Calculated properties

compound & case & functional & remark & result \\
\hline
Si substituting for Al at the Σ5 (310)[001] symmetric tilt grain boundary in θ-CuAl2 & one solute atom per 0.91 nm² & PBEsol & not checked against measurements & Rice-Wang change in the work of separation per solute atom (negative if embrittling) (solute at its most stable site on either fracture surface) -0.08 eV \\
gallium at the Σ5 (210)[001] symmetric tilt grain boundary in fcc silver & solute concentration at the boundary of 1 atom/0.75 nm² & r2SCAN & only its sign was checked against measurements & Rice-Wang change in the work of separation per solute atom (negative if embrittling) (solute at its most stable site on either fracture surface) 0.02 eV; change in the work of separation per area (solute at its most stable site on either fracture surface) 0.00 J/m² \\
W segregated to the coincidence interface between Mo(110) and Si-terminated 3C-SiC(111) & area per solute 0.84 nm², supercell with 6:5 surface cells, rotation angle 19.5°, in-plane strains in SiC of 2.3% and 0.2% & RPBE & the same calculation in r2SCAN missed its lab check; an idealized interface, with no sites tried inside the SiC & Rice-Wang change in the work of separation per solute atom (negative if embrittling) (solute on the Mo fracture surface) -0.01 eV \\
carbon at the coincidence interface joining Rh(111) to bcc Ta(110) & areal solute density 1/0.75 nm⁻², commensurate 6:5 surface cells, θ = 19.5°, ε(Ta) = -0.4%, -2.4% & RPBE & the same calculation in r2SCAN missed its lab check; an idealized interface, with no sites tried inside the Ta; the conductor would break within itself first & Rice-Wang change in the work of separation per solute atom (negative if embrittling) (solute on the Rh fracture surface) 0.24 eV \\
Cl-doped Σ19(331)[1-10] symmetric tilt GB of fcc Cu & solute concentration at the boundary of 1 atom/1.11 nm² & r2SCAN & only its sign was checked against measurements & Rice-Wang change in the work of separation per solute atom (negative if embrittling) (solute left where the cleavage finds it) -2.78 eV; change in the work of separation per area (solute left where the cleavage finds it) -0.40 J/m² \\
C_i at the (110) twin boundary in MnP-type NiSi & solute concentration at the boundary of 1 atom/0.68 nm² & PBEsol & not checked against measurements; the fracture surfaces are metastable & Rice-Wang change in the work of separation per solute atom (negative if embrittling) (solute left where the cleavage finds it) -0.33 eV \\
In at the Cu(111)/Ta-terminated rock-salt TaN(111) coincidence interface & area per solute 0.72 nm², supercell with 13:9 surface cells, rotation angle 13.9°, in-plane strains in TaN of -2.3% and -2.3% & RPBE & the same calculation in r2SCAN missed its lab check; an idealized interface, with no sites tried inside the TaN; the partner has distorted; the conductor would break within itself first & Rice-Wang change in the work of separation per solute atom (negative if embrittling) (solute on the TaN fracture surface) -0.69 eV \\
P substituting for Rh at the Σ5 (310)[001] symmetric tilt grain boundary in CsCl-type RhAl & one solute atom per 0.84 nm² & r2SCAN & not checked against measurements & Rice-Wang change in the work of separation per solute atom (negative if embrittling) (solute at its most stable site on either fracture surface) -1.61 eV; change in the work of separation per area (solute at its most stable site on either fracture surface) -0.31 J/m²; free-surface segregation energy from a substitutional site in bulk RhAl (negative if bound) (solute at its most stable site on either fracture surface) -4.22 eV \\